At the HSE06 level, AsCaMgPSr (space group Cmc2_1, orthorhombic) shows a calculated Eg of 1.83 eV.